Simulation summary

When one Sb atom on free-standing graphene with a hexavacancy (one ring removed) is calculated with HSE06+rVV10 on r2SCAN+rVV10 geometries (remark: the same calculation in r2SCAN+rVV10 missed its lab check; the saddle is unconfirmed), the transition-state energy for penetration relative to the free atom is -5.97 eV and the energy difference between the penetration transition state and an adatom on the pristine sheet, positive if the transition state is higher is -5.78 eV.
We ran RPBE on a nearest-neighbor Cu_Co–V_Co pair in hcp Co (ground-state configuration along the migration path) (remark: a rival form or path lies close; this method missed its lab check) and found that its minimum principal component of the elastic dipole tensor (positive = expansive) is -2.9 eV, its middle principal value of the elastic dipole tensor Pij (positive = expands the crystal) is -2.2 eV and its P1 (elastic dipole principal values ordered P1 ≥ P2 ≥ P3, positive for dilatation of the crystal) is -1.9 eV.
We ran PBEsol ΔSCF on r2SCAN+rVV10 geometries on a C atom (bonded to 2 H and C, and to Al of the surface) of intact adsorbed AlEt3 on F/a-Al2O3 at 7.2 F atoms nm⁻² (coverage 0.90 × 10¹⁴ cm⁻²) (remark: its lab check passed, but had no case like this; one small patch, and a learned potential made the glass; the surface is metastable, as it has a lower form; partly dissociated, with a bond stretched by over 18%; a bond of the surface opens) and found that its carbon 1s ionisation energy referred to the adsorbate-free surface's vacuum level after calibration against a single measured line is 290.43 eV.
We ran PBE0-D3(BJ) on gaseous SiCl4(thf) (thf: tetrahydrofuran) and found that its Si-L bond length (L bound through Cl) is 2.027 Å, its Si-L bond length (L bound through O) is 3.323 Å, its intrinsic atomic orbital partial charge on the central silicon is 1.13 e and its Bader charge of the central Si atom is 2.96 e.
When a surface Ru atom (bonded to 9 Ru, and to O of the adsorbate; level with the adsorbate-free surface's top heavy atom; one of 3 alike) beside the adsorbed product of the step Cu(acac)2 → Cu(acac)* + acac* on bare Ru(0001) surface (coverage 0.99 × 10¹⁴ cm⁻²) is calculated with PBEsol ΔSCF on r2SCAN+rVV10 geometries (remark: its lab check passed, but had no case like this; the product may have lower forms), the BE(Ru 3d5/2) relative to the Fermi edge with single-line experimental calibration is 279.92 eV and the Ru 3d5/2 CLS relative to the substrate component is -0.07 eV.
When aqueous complex formation ([Ba(H2O)9]^2+ + HPO4^2- = [Ba(HPO4)(H2O)7] + 2 H2O) (ligand, in any protonation state: phosphate) is calculated with PBE0-D3(BJ)/SMD//B3LYP-D4 with 12 explicit outer waters (remark: the same calculation in ωB97M-V/SMD missed its lab check; the method's mean absolute error on like measurements is 2.2 log units), the common logarithm of the equilibrium binding constant at 25 °C is 0.6.
We ran ωB97M-V//PBE0-D3(BJ) on the gas-phase reaction ZnCl2(NH3) → ZnCl2 + NH3 (remark: not checked against measurements) and found that its BDE_298 is 82.5 kJ mol⁻¹, its free energy change ΔG for the reaction at 298 K, 1 bar is 53 kJ mol⁻¹, its free energy change ΔG for the reaction at 500 K, 1 bar is 32 kJ mol⁻¹ and its free energy change ΔG for the reaction at 700 K, 1 bar is 11 kJ mol⁻¹.
We ran GGA-PBEsol on O-deficient orthorhombic Pca2_1 HfO2 with uncompensated vacancies on 1.56% of the O sites ((111) film at 0% biaxial strain, Hf32O63 cell, uniform polarization reversal with oxygen crossing the cation planes, through Pbcm) (remark: the same calculation in r2SCAN+rVV10 missed its lab check; real films switch at far lower fields) and found that its intrinsic switching field from the maximum slope of the energy path, forward is 18.5 MV/cm and its intrinsic coercive field for backward switching, from the steepest slope of the energy path is 18.8 MV/cm.
We ran harmonic transition-state theory on RPBE//rev-vdW-DF2 on the reaction C2H2* → 2 CH* on Ir(111) precovered with 16.5 Si per nm² (1.03 nm² cell) (remark: the layer has a lower arrangement that the search missed; the surface itself rearranges; the layer is metastable) and found that its log10 of the fraction of gas-phase collisions with the surface that lead to reaction at 300 °C is 0.0.
We ran PBE0-D3(BJ)/SMD//B3LYP-D4 on the aqueous reaction with reactants HF and SiF2(OH)2 and products H2O and SiF3(OH) (non-ionized species at 1 mol·L⁻¹ in pure water, solvent not modeled explicitly) (remark: checked against only a few measurements; the continuum hydrates HF too weakly) and found that its change in Gibbs energy on reaction at 25 °C is -18.9 kJ mol⁻¹.
We ran r²SCAN on a free-standing 1.9 nm thick (111) film of Ag (Fm-3m) (8 atomic layers, 300 K, current along [1-21]) (remark: not checked against measurements) and found that its ballistic-limit G/W (chemical potential shift Δμ = -0.2 eV) is 20.4 G₀/nm, its ballistic-limit G/W (chemical potential shift Δμ = -0.1 eV) is 20.6 G₀/nm, its ballistic-limit G/W (chemical potential shift Δμ = +0.1 eV) is 21.0 G₀/nm and its ballistic-limit G/W (chemical potential shift Δμ = +0.2 eV) is 21.3 G₀/nm.
We ran DD-RSH-CAM on the point defect N_O in anatase TiO2 (remark: an unsure finite-size correction; this method missed its lab check) and found that its (5+/2+) charge transition level above the VBM is 2.57 eV and its (5+/2+) charge transition level below the CBM is 2.09 eV.